Compound, Space group, System, Method, Remark, Highest stable charge [e], Lowest stable charge [e]
Aurivillius-phase strontium bismuth tantalate, Cmc21, point defect K_i, r²SCAN with HSE06 band edges, a lower state may be missing, 1, 0.00
rutile GeO2, P42/mnm, Ni on Ge's site, DD-RSH-CAM, this method missed its lab check, 2, -2